DFT results

r2SCAN ΔSCF on r2SCAN+rVV10 geometries run on non-crystalline Al2O3 carrying 7.2 OH per nm² of surface, Ta atom (bonded to 5 Cl, and to O of the surface) of intact adsorbed TaCl5, surface concentration Γ = 0.90 nm⁻² (remark: not checked against measurements; one small patch, and a learned potential made the glass; the surface is metastable, as it has a lower form; a bond of the surface opens; less sure for a transition metal in a compound) finished: Ta 4f7/2 CLS relative to Ta coordinated to 5 Cl in an isolated TaCl5 molecule = -2.60 eV, initial-state contribution to the Ta 4f7/2 core-level shift relative to Ta bonded to 5 Cl in gas-phase TaCl5 = -1.76 eV, screening term in ΔE_B(Ta 4f7/2) relative to Ta bound to 5 Cl in TaCl5(g) = -0.84 eV
r2SCAN ΔSCF on r2SCAN+rVV10 geometries run on adsorbate-free cubic-phase TaN(100) with structural distortion, surface Ta atom (bonded to 5 N, and to I of the adsorbate; 0.6 Å below the adsorbate-free surface's top heavy atom; one of 2 alike) beside reacted SiH2I2 (split into H2ISi (on Ta) and I (on Ta)), surface concentration Γ = 0.65 nm⁻² (remark: its lab check passed, but had no case like this; the thin slab distorts; the surface is metastable, as it has a lower form; the slab is probably too thin, so it may be 0.4 eV off; other products may be lower) finished: binding energy offset of the tantalum 4f7/2 photoemission peak from the substrate's own peak = -0.14 eV, initial-state part of BE(Ta 4f7/2) − BE(substrate Ta 4f7/2) = -0.20 eV, final-state component of the Ta 4f7/2 CLS (referenced to the substrate line) = 0.06 eV